First-principles data

[GGA-PBE] Rb₄Mn₃Cl₁₂ (space group Cmmm, No. 65): density = 2.92 g/cm³, energy above competing phases = -9 meV/atom, cohesive energy = 3.19 eV/atom
[r²SCAN+rVV10] LaSbAs (space group Cmce, No. 64): density = 6.75 g/cm³, energy above competing phases = 37 meV/atom, cohesive energy = 4.55 eV/atom, states at Fermi level = 0.19 per eV per atom
[r²SCAN] ScTiO₃ (space group R32, No. 155): density = 4.23 g/cm³, energy above competing phases = 64 meV/atom, cohesive energy = 6.89 eV/atom
[r²SCAN+rVV10] NaBaAs (space group P6₃/mmc, No. 194): density = 4.38 g/cm³, energy above competing phases = 50 meV/atom, cohesive energy = 3.17 eV/atom
[GGA-PBEsol] CaNi₄Cu (space group P6̄m2, No. 187): density = 7.02 g/cm³, states at Fermi level = 0.84 per eV per atom
[r²SCAN] NaOH·3H₂O (space group Pc, No. 7): density = 1.71 g/cm³, energy above competing phases = 26 meV/atom, cohesive energy = 3.54 eV/atom
[r²SCAN+rVV10] FeSbO₃ (space group R3̄, No. 148): density = 5.03 g/cm³, energy above competing phases = 67 meV/atom, cohesive energy = 4.78 eV/atom
[r²SCAN+rVV10] La2O2Cl (space group P-3m1): density = 5.58 g/cm³, energy above competing phases = 72 meV/atom, cohesive energy = 6.42 eV/atom, states at Fermi level = 0.10 per eV per atom
[r²SCAN] SrCaCuH6 (space group P4/nmm): density = 3.46 g/cm³, energy above competing phases = 107 meV/atom, cohesive energy = 2.77 eV/atom, states at Fermi level = 0.31 per eV per atom
[GGA-PBE] CsCu₃Se₂ (space group P3̄m1, No. 164): density = 4.30 g/cm³, energy above competing phases = -15 meV/atom, cohesive energy = 3.22 eV/atom
[r²SCAN] Ba₂FeMoO₆ (space group Cmcm, No. 63): density = 6.59 g/cm³, energy above competing phases = 19 meV/atom, cohesive energy = 5.70 eV/atom, states at Fermi level = 0.22 per eV per atom
[r²SCAN] GdPt2B (space group P6222): density = 14.01 g/cm³, energy above competing phases = -65 meV/atom, cohesive energy = 6.44 eV/atom, states at Fermi level = 0.14 per eV per atom
[r²SCAN] Rb₂HfF₆ (space group C2/c, No. 15): density = 5.46 g/cm³, cohesive energy = 5.16 eV/atom
[r²SCAN] G-phase Sc₆Ni₁₆Ge₇: density = 7.40 g/cm³, energy above competing phases = -24 meV/atom, cohesive energy = 4.94 eV/atom, states at Fermi level = 0.66 per eV per atom
[r²SCAN] GdZnSn₂ (space group P4/nmm, No. 129): density = 8.09 g/cm³, energy above competing phases = 23 meV/atom, cohesive energy = 3.48 eV/atom, states at Fermi level = 0.40 per eV per atom
[r²SCAN+rVV10] LiSrSb (space group Pnma, No. 62): density = 4.41 g/cm³, energy above competing phases = -86 meV/atom, cohesive energy = 3.26 eV/atom